When LaCu2PuO2Se2 (space group No. 99) is calculated with DFT-r2SCAN, the mean Bader charge (La) is 2.02 e, the mean Bader charge (Cu) is 0.35 e, the mean Bader charge (Pu) is 1.99 e, the mean Bader charge (O) is -1.33 e and the mean Bader charge (Se) is -1.03 e.

When the 197Au Mössbauer spectrum of CaAgAu2Zn4 (space group No. 166) is calculated with DFT-r2SCAN, the quadrupole splitting (Au) is 0.93 mm/s, the field gradient Vzz (Au) is 8.73 ×10²¹ V/m² and the field gradient's asymmetry (Au) is 0.00.

We ran r2SCAN + SOC on Ni12Pt3Cu (space group No. 123) and found that its magnetic anisotropy constant is 0.40 MJ/m³, its magnetic anisotropy energy is 0.038 meV per magnetic atom, its magnetic anisotropy field is 1.5 T, its magnetic hardness parameter is 1.09 and its bound on the energy product is 84 kJ/m³.

When the 193Ir Mössbauer spectrum of ScInIrO6 (space group No. 163) is calculated with DFT-r2SCAN, the quadrupole splitting (Ir) is 0.18 mm/s, the field gradient Vzz (Ir) is 1.16 ×10²¹ V/m² and the field gradient's asymmetry (Ir) is 0.16.

When Sr on AlAs(001) is calculated with DFT-r2SCAN, the interface energy is -1.90 J/m².

We ran r2SCAN+rVV10 on TlRhNpSe3 (space group No. 63) and found that its field gradient Vzz (Tl) is -10.3 ×10²¹ V/m², its field gradient's asymmetry (Tl) is 0.45, its field gradient Vzz (Rh) is 9.13 ×10²¹ V/m² and its field gradient's asymmetry (Rh) is 0.76.

When Hf2VAuN (space group No. 123) is calculated with r2SCAN + SOC, the magnetic anisotropy constant is -0.47 MJ/m³ and the magnetic anisotropy energy is -0.23 meV per magnetic atom.

We ran DFT-r2SCAN on the 193Ir Mössbauer spectrum of Mg6Ir2Au (space group No. 164) and found that its quadrupole splitting (Ir) is -0.39 mm/s, its field gradient Vzz (Ir) is -2.54 ×10²¹ V/m² and its field gradient's asymmetry (Ir) is 0.00.

We ran DFT-r2SCAN on Ru2PdAl3 (space group No. 123) and found that its lowest plasmon is 20.45 eV and its width of hyperbolic range is 0.00 eV.

When a neutral Pd vacancy in Cr3PdN (space group P-4m2) (Pd-rich) is calculated with DFT-r2SCAN, the defect formation energy is 2.3 eV.

When LaScC (space group No. 59) is calculated with r2SCAN+rVV10, the states at Fermi level is 0.71 per eV per atom and the unenhanced Sommerfeld coefficient is 5.04 mJ/(mol K²).

We ran HSE06 + SOC on holes in potassium rhodizonate (KC3O3) and found that its Seebeck coefficient at 600 K (doping 1e+18 per cm³) is 733 μV/K, its Seebeck coefficient at 600 K (doping 1e+19 per cm³) is 535 μV/K, its Seebeck coefficient at 600 K (doping 1e+20 per cm³) is 336 μV/K and its Seebeck coefficient at 600 K (doping 1e+21 per cm³) is 134 μV/K.